- triclinic Tl<sub>2</sub>MgNiAl<sub>10</sub>F<sub>36</sub> (P-1), temperature: 300: Boltzmann equation in the hybrid HSE06 mean width of the phonons, as a share of their frequency, at 300 K by the Boltzmann equation in HSE06 2.39 %, share of the lattice thermal conductivity that is tunnelling between modes at 300 K by the Boltzmann equation in HSE06 44.19 %
- triclinic Ba<sub>2</sub>SrCoO<sub>4</sub>(O<sub>2</sub>) (P-1), temperature: 300: Boltzmann equation in the hybrid HSE06 mean width of the phonons, as a share of their frequency, at 300 K by the Boltzmann equation in HSE06 8.85 %
- monoclinic boric oxide (B<sub>2</sub>O<sub>3</sub>) (Cm): Boltzmann equation in the hybrid HSE06+D3 (remark: relaxed again to an a axis 10% shorter than its try's) mean width of the phonons, as a share of their frequency, at 300 K by the Boltzmann equation in HSE06 16.04 %
- VO (Pmmn), temperature: 300: Boltzmann equation in the hybrid HSE06 mean width of the phonons, as a share of their frequency, at 300 K by the Boltzmann equation in HSE06 0.59 %, share of the lattice thermal conductivity that is tunnelling between modes at 300 K by the Boltzmann equation in HSE06 0.19 %
- triclinic Ca2CuTeO6 (P-1), temperature: 300: Boltzmann equation in the hybrid HSE06 mean width of the phonons, as a share of their frequency, at 300 K by the Boltzmann equation in HSE06 2.65 %, share of the lattice thermal conductivity that is tunnelling between modes at 300 K by the Boltzmann equation in HSE06 14.55 %
- MnGe3O8 (Cmmm), temperature: 300: Boltzmann equation in the hybrid HSE06 mean width of the phonons, as a share of their frequency, at 300 K by the Boltzmann equation in HSE06 0.83 %, share of the lattice thermal conductivity that is tunnelling between modes at 300 K by the Boltzmann equation in HSE06 1.28 %
- trigonal CeHfSbO<sub>6</sub> (P312), temperature: 300: Boltzmann equation in the hybrid HSE06 mean width of the phonons, as a share of their frequency, at 300 K by the Boltzmann equation in HSE06 1.22 %, share of the lattice thermal conductivity that is tunnelling between modes at 300 K by the Boltzmann equation in HSE06 2.28 %
- orthorhombic Mg<sub>3</sub>VO<sub>4</sub> (Cmmm), temperature: 300, grain: 20: Boltzmann equation in the hybrid HSE06 mean width of the phonons, as a share of their frequency, at 300 K by the Boltzmann equation in HSE06 0.75 %, share of the lattice thermal conductivity that is tunnelling between modes at 300 K by the Boltzmann equation in HSE06 1.56 %